mBEEF predicts that Rb2ZrClI3Br2 in Cm (remark: doubtful: the cell and its end members may not have kept one structure) has a mixing enthalpy with respect to I4mm Rb$_{2}$ZrClBr$_{5}$ and I4mm Rb$_{2}$ZrClI$_{5}$ of -8.853 meV atom⁻¹. r2SCAN predicts that ZrRb$_{2}$ClI$_{2}$Br$_{3}$ in Fmm2, #42 (remark: doubtful: the cell and its end members may not have kept one structure) has a mixing enthalpy with respect to I4mm Rb$_{2}$ZrClBr$_{5}$ and I4mm Rb$_{2}$ZrClI$_{5}$ of 3.085 meV atom⁻¹.